Simulation summary

Ag2 Mg2 Sb4 Sr3 [P-3m1, No. 164], same cell size and shape as Sr3Mg2Ag2As4
functional: DFT (r2SCAN)
remark: doubtful: the gap is so narrow that the bands may be crossed or inverted
calculated band gap: 0.09 eV

Hf2 Nb1 S8 Zr1 [P3m1, No. 156], +0.8% uniaxial strain parallel to [1-100]
functional: r2SCAN+D3(BJ)
volume: 21.7 Å^3/atom

Sn8Bi2AsP3 [Pm]
functional: DFT (LDA)
mean density of states in a window of roughly ±0.4 eV centred on E_F: 0.376 states/eV per atom

Al3 As6 In4 N1 [R3m, No. 160], (0001) in-plane biaxial strain of +1.5%
functional: PET-OMAD-S+D3(BJ) (machine-learned potential)
elastic strain energy: 4.158 meV/atom
average of the two in-plane principal stresses (tension taken as positive): 1.892 GPa